PBE run on TbNi12ZnIn2 (No. 25) finished: lattice constant a = 4.122 Å, lattice constant b = 10.70 Å, lattice constant c = 4.779 Å
PBE run on IrPt2PdSi4 (No. 6), +2% biaxial strain in the (001) plane finished: density of states within about 0.2 eV of the Fermi level = 0.251 states/eV per atom, energy relative to the unstrained cell = 10.14 meV/atom, mean in-plane stress, positive in tension = 5.256 GPa
MACE-MPA-0+D3(BJ) (machine-learned potential) run on Ca2Ta2O7 (Fd-3m) finished: energy of formation = -3.26 eV per atom
LDA run on Ga2SeTe2 (No. 166) finished: density of states within about 0.2 eV of the Fermi level = 0.425 states/eV per atom
PBEsol run on TiNbO4 (No. 65) finished: volume = 11.0 Å³ per atom
LDA run on Pb2TiSnO6 (P4mm) (remark: doubtful: it relaxed to a cell whose proportions differ from the given one's by over 8%) finished: volume = 12.7 Å³ per atom
LDA run on PbTeO3 (No. 11), -1% uniaxial strain along [010] finished: computed smallest direct gap = 2.456 eV
r2SCAN run on Pb2CoZnS4 (P4/mmm) finished: density of states within about 0.2 eV of the Fermi level = 0.393 states/eV per atom, spin polarisation near the Fermi level = -74.23 %, largest spin moment on one atom = 1.745 μB
LDA run on SnSTe, two-dimensional (2D) nanosheet finished: work function = 5.45 eV
WC run on SnMoS2Se2 (No. 156), +0.8% biaxial strain in the (0001) plane finished: computed band gap = 0.00 eV
B3LYP run on Ge4SSeTe2 (No. 6) finished: computed band gap = 1.23 eV
PBEsol run on Hf2Rh (No. 140), +1% biaxial strain in the (100) plane finished: volume = 19.1 Å³ per atom
TPSS run on TaSi2C3 (P3m1) finished: volume = 11.7 Å³ per atom
PET-OMat-S (machine-learned potential) run on NbTiAl10 (P312) (remark: without LO-TO splitting) finished: top optical phonon = 345 cm⁻¹
r2SCAN run on InAlO3 (I4/mcm) (remark: doubtful) finished: hole mass (harmonic mean over directions) = 2.213 m_e
rVV10 run on FeBr3 (No. 148), +2.4% biaxial strain in the (0001) plane (remark: without LO-TO splitting) finished: top optical phonon = 200 cm⁻¹